First-principles data

Mo2SSe2Te (space group Cm), sheet, 1 layer by r2SCAN+rVV10 => theoretical minimum direct energy gap 1.557 eV
MgLa2GeO6 (space group R-3), Cr substituting for Ge, 1 in 4 by GAM => substitution energy 0.4 eV